Zr6NbN7 [R-3] / PBEsol / G-modulus 158 GPa / modulus of elasticity in tension 399 GPa
V2PdSe6 [C2/m] / r²SCAN+rVV10 / G-modulus 22 GPa / modulus of elasticity in tension 56 GPa